strontium yttrium aluminum oxide Sr6Y2Al4O15 in C2, No. 5 | derived from HSE06, and from the study of self-trapping (r2SCAN, with the carrier's self-interaction removed), with any spin-orbit correction | calculated energy gap, corrected for any spin-orbit coupling, minus the depth of the self-trapped hole (STH) state measured from the VBM: 3.32 eV
defect chalcopyrite CdAl2S4 in I-4 | derived from HSE06, and from the study of self-trapping (r2SCAN, with the carrier's self-interaction removed), with any spin-orbit correction | calculated energy gap, corrected for any spin-orbit coupling, minus the depth of the self-trapped hole (STH) state measured from the VBM: 2.58 eV